DFT results

With DFT (r2SCAN), we obtain for a V_O–H complex near the Al₂O₃/GaN(0001) interface (1.1 Å into the amorphous Al2O3 from interface 1, the Ga face, (0001), of GaN against Al2O3) (remark: one site in one model; one charge is only metastable; the passivant doesn't stay bonded at the defect; includes a wider rearrangement of the stack; the same calculation in HSE06 missed its lab check) a (+2/+1) charge transition level above the VBM of GaN of -0.35 eV. With DFT (r2SCAN), we obtain for a V_N–H pair near the SiO₂/GaN heterointerface on the polar faces (5.9 Å into the GaN from interface 2, the N face, (000-1), of GaN against SiO2) (remark: one site in one model; the passivant doesn't stay bonded at the defect; the same calculation in HSE06 missed its lab check) a (+2/0) charge transition level above the VBM of GaN of 1.65 eV. With HISS, we obtain for an H interstitial near the Al₂SiO₅/GaN(0001) interface (2.3 Å into the amorphous Al2SiO5 from interface 2, the N face, (000-1), of GaN against Al2SiO5, bonded to 2 O at charge +1, bonded to 1 Al at charge -1) (remark: one site in one model; one charge is only metastable; the H stays a proton, with its electrons on the stack's own atoms; the same calculation in HSE06 missed its lab check) a (+1/0) charge transition level above the VBM of GaN of 4.76 eV. With DFT (r2SCAN), we obtain for a Ga vacancy near the interface between HfO₂ and GaN(0001) (6.1 Å into the GaN from interface 1, the Ga face, (0001), of GaN against HfO2, at a site bonded to 4 N) (remark: one site in one model; a metastable level in HSE06; the defect moves or rebonds away from this site; the same calculation in HSE06 missed its lab check) a (+3/+2) charge transition level above the VBM of GaN of 0.42 eV. With TASK, we obtain for an N vacancy in the near-interface region of Si₃N₄ on polar-face GaN (1.2 Å into the amorphous Si3N4 from interface 1, the Ga face, (0001), of GaN against Si3N4) (remark: one site in one model; the same calculation in HSE06 missed its lab check) a (+1/0) charge transition level above the VBM of GaN of 2.38 eV and a (0/-1) charge transition level above the VBM of GaN of 2.46 eV. Calculations on an N vacancy with added H near the interface of pseudomorphic Al0.25Ga0.75N on GaN(0001) (1.0 Å into the Al0.25Ga0.75N from interface 1, the Ga face, (0001), of GaN against Al0.25Ga0.75N) with HISS (remark: one site in one model; one charge is only metastable; the passivant doesn't stay bonded at the defect; its depth differs with its charge; the same calculation in HSE06 missed its lab check) yield a (+3/+2) charge transition level above the VBM of GaN of -0.74 eV. With TASK, we obtain for a Ga vacancy near the interface of pseudomorphic Al0.5Ga0.5N on GaN(0001) (6.2 Å into the GaN from interface 1, the Ga face, (0001), of GaN against Al0.5Ga0.5N, at a site bonded to 4 N) (remark: one site in one model; a metastable level in HSE06; a broken-symmetry spin state; the same calculation in HSE06 missed its lab check) a (+1/0) charge transition level above the VBM of GaN of 0.06 eV.